{"formula": "HfSiO₄", "sg": "No. 141", "case": "P interstitial defect", "xc": "r2SCAN with HSE06 band edges", "remark": "a lower state may be missing; a charge may not be stable; an unsure finite-size correction; the carriers may be the host's own; the host's gap may be too narrow", "transition level above valence band (-3/-5) [eV]": 7.02, "transition level below conduction band (-3/-5) [eV]": 0.23}
{"formula": "InCl₃ on an unpassivated Ge(100) wafer surface, p(2×2) with buckled dimers", "case": "intact molecule, surface coverage 0.78 nm^-2", "xc": "RPBE-D3//r2SCAN+rVV10", "remark": "the same calculation in r2SCAN+rVV10 missed its lab check; partly dissociated, with a bond stretched by over 18%; counts from the monomer, though the vapour can be largely dimers; at best metastable, as a reacted form is lower in r2SCAN+rVV10", "adsorption energy (negative if bound) [eV]": -2.24}
{"formula": "diamond cubic Si", "sg": "Fd-3m", "case": "interstitial Si, charge -1, C2v symmetry, local vibrational mode: the only one, mainly a stretch of Si-Si", "xc": "DFT-r2SCAN", "isotope shift of the harmonic wavenumber (³⁰Si in place of ²⁸Si at the defect's Si) [cm-1]": -2.7}
{"formula": "non-polar orthorhombic (Pbcn) HfO2 with Zr on 75% of the cation sites, with the dopants filling adjacent cation planes in turn, normal to the polar phase's c axis", "case": "variable-cell relaxation to zero stress, Zr₂₄Hf₈O₆₄ supercell", "xc": "HSE06 on r2SCAN+rVV10 geometries", "remark": "not checked against measurements", "energy relative to the polar Pca21 phase [meV per formula unit]": 31.6}